Compound & Symmetry & System & Method & Remark & Surface energy [J/m²] \\
\hline
SnGeO$_{4}$ & P2$_{1}$/c & (010) surface, 4.7-Å-thick slab & PET-MAD-S 1.6 (machine-learned potential) & - & 1.2 \\
B27 titanium monosilicide & - & (001) surface, 9.9-Å-thick slab & DFT (LDA) & - & 2.9 \\
NiZnAl$_{4}$ & I422 & (100) surface, 12.1-Å-thick slab & DFT-PBEsol & - & 1.3 \\
InAlN$_{2}$ & Pna2$_{1}$ & (100) surface, 14.3-Å-thick slab & DFT-PBEsol & - & 1.8 \\
CoPd & Pmmm & (110) surface, 4.2-Å-thick slab & MEAM (force field) & - & 1.7 \\
hexagonal Pd$_{2}$Ge & P$\bar{6}$2m & (10$\bar{1}$0) surface, 5.8-Å-thick slab & PET-MAD-S 1.6 (machine-learned potential) & - & 1.4 \\
orthorhombic nickel germanide & - & (001) surface, 8.6-Å-thick slab & DFT-PBEsol & - & 1.6 \\
TaNbN$_{2}$ & Imm2 & (100) surface, 4.4-Å-thick slab & DFT-PBE & doubtful: it includes the strain energy of another functional's geometry & 3.2 \\